Computed values

amorphous InGaZnO4 cooled from the melt at 3 K/ps, Zn atom (bonded to 4 O; 2.86 Å from the defect) at interstitial H (charge +1; as a hydroxyl; nearest metals Zn at 2.5 Å, In at 2.6 Å, Ga at 2.9 Å, Zn at 2.9 Å and Zn at 3.1 Å) by LAK on r2SCAN geometries (remark: such values missed their lab check; a learned potential made the glass; includes a lasting rearrangement of the glass; the sign means little, as η is near 1) -> quadrupole coupling C_Q of ⁶⁷Zn 42.4 MHz